Calculated properties

Crystal, Space group, System, Method, Remark, Result, expt.
Ta3NbRu2, #65, -, r2SCAN meta-GGA, -, mean atomic volume 16 Å³ per atom, -
MgAlCrO4, #74, "neutral vacant oxygen site, O-rich", r2SCAN meta-GGA, -, E_form 6.0 eV, -
Na2MgBr4, #55, (011) facet, r2SCAN+rVV10, -, γ_surf 0.3 J/m², -
LaPd2Si2, #139, -, r2SCAN meta-GGA, -, mean atomic volume 18 Å³ per atom, -
LaIr, #63, "(010) facet, sites: 2", "RPA, on RPBE's structures", -, E_ads^RPA(CO) -1.64 eV, -
Zr2Ni6Cu, #12, "(130) facet, spin polarization neglected", r2SCAN meta-GGA, -, γ_surf 2.3 J/m², -
Ba4Fe4O11, #1, (012) facet, r2SCAN meta-GGA, may be polar, γ_surf 0.9 J/m², -
AlGeTe, #166, -, vdW-DF-cx, -, E_form -0.2 eV atom⁻¹, -
InZr3N2, #194, (10-11) facet, DFT (PBEsol), -, γ_surf 1.8 J/m², -
GaCr4Te8, #216, -, r2SCAN meta-GGA, -, theoretical density 5.97 g/cm³; formation energy ΔE_cp relative to the most competing phases 6 meV per atom; cohesion energy 3.12 eV atom⁻¹; electronic density of states at the Fermi level N(E_F) 0.38 per eV per atom, -
Sc5BS4, #87, -, r2SCAN meta-GGA, -, theoretical density 3.50 g/cm³; formation energy ΔE_cp relative to the most competing phases 14 meV per atom; cohesion energy 5.68 eV atom⁻¹; electronic density of states at the Fermi level N(E_F) 0.31 per eV per atom, -
CuPt5S8, #216, (211) facet, r2SCAN meta-GGA, perhaps lowered by a distortion, γ_surf 0.8 J/m², -
baddeleyite-type hafnium oxide, -, -, DD-r2SCANH with spin-orbit coupling, -, DD-r²SCANH E_g(min. direct) − E_g(fundamental) 0.07 eV, -
Ta2Ge, #62, -, r2SCAN meta-GGA, -, E_form -0.4 eV atom⁻¹, -
NbCoB2, #62, (210) facet, the study of adsorption in HSE06 (starting from r2SCAN's structures), -, DFT-HSE06 adsorption energy of atomic hydrogen -1.00 eV, -
InIrO4, #14, -, r2SCAN meta-GGA, -, net spin moment 0.0 μB per atom, -
Zr3Pt4, R-3, (01-12) surface, r2SCAN meta-GGA, -, γ_surf 1.8 J/m², -
cubic aluminum antimonide, -, -, HSEsol, -, calculated direct band gap 2.37 eV; calculated fundamental gap including spin–orbit effects 1.45 eV; theoretical density 4.29 g/cm³; formation energy ΔE_cp relative to the most competing phases -262 meV per atom, "smallest direct gap = 2.3 eV (zincblende, 295 K, critical point E0, electroreflectance), band gap = 1.65 eV (300 K), density = 4.26 g/cm³ (300 K)"
HfMoN2, #62, -, "r2SCAN, with faces that a learned potential relaxed and DFT didn't", -, E_form of a 5 nm particle from MLFF-relaxed slabs not re-relaxed in DFT -1.042 eV atom⁻¹, -
Rb8Li8Mg7CrO16, P1, -, r2SCAN meta-GGA, the magnetic order is undecided, net spin moment 0.1 μB per atom, -
MgSb2O6 (magnesium antimonate), #162, -, HSE06 hybrid DFT, -, net spin moment 0.0 μB per atom, -
MgZr2Te4, #2, -, r2SCAN meta-GGA, -, net spin moment 0.0 μB per atom, -
AgMg2GaS4, I-42m, -, HSE06 hybrid DFT, -, calculated bandgap energy 3.3 eV, -
Ba2YFeO5, P21/c, -, r2SCAN meta-GGA, -, G 42 GPa; Young's modulus E 106 GPa, -
Y2Zn5Si, #63, -, r2SCAN+rVV10, -, incompressibility 93 GPa, -
VBO4, #82, -, DD-RSH-CAM, -, calculated DD-RSH-CAM minimum direct gap minus fundamental gap 0.00 eV, -
Nb7Ni6, #166, "(10-14) facet, spin polarization neglected", DFT (PBEsol), -, γ_surf 2.8 J/m², -
SrGe(PO4)2, #12, -, "a learned potential, on slabs that it relaxed and DFT didn't", -, "average surface energy of the equilibrium crystal shape from slabs relaxed with a machine-learned potential rather than DFT 0.85 J/m²; Wulff area fraction of the main facet family from slabs relaxed with a machine-learning potential but not with DFT 59 %; flatness of the equilibrium crystal shape from slabs relaxed with a machine-learning potential rather than DFT 1.429; Wulff shape elongation (MLIP-relaxed slabs, no DFT relaxation) 1.05; Wulff shape sphericity (MLIP-relaxed slabs, no DFT relaxation) 0.83", -
CuSiO3 (copper metasilicate), #51, -, r2SCAN meta-GGA, -, incompressibility 46 GPa, -
Na2ZnGeO4, #7, -, HSE06 hybrid DFT, -, E_form -1.8 eV atom⁻¹, -
Mn31TcN32, #139, -, r2SCAN meta-GGA, -, maximum local moment m_max 3.44 Bohr magnetons; μ_0M 0.03 T; spin polarization ratio at the Fermi energy (absolute value) 3 %; FM stabilisation energy against the most favourable competing order -115.5 meV per magnetic atom, -
Ni2GaGe3, #20, "(131) facet, spin polarization neglected", r2SCAN meta-GGA, -, γ_surf 1.1 J/m², -